Computed values

According to HSE06, O on N's site with added H near the interface of Si3N4 on the polar faces of Al0.25Ga0.75N (4.1 Å deep in Al0.25Ga0.75N, measured from interface 1, its cation face (0001) adjoining Si3N4) (remark: one site in one model; the passivant doesn't stay bonded at the defect; not checked against measurements) has a H binding energy, interstitial reference 5.8 Å into the Al0.25Ga0.75N (positive = bound), n-type limit with E_F at the Al0.25Ga0.75N CBM of 0.92 eV.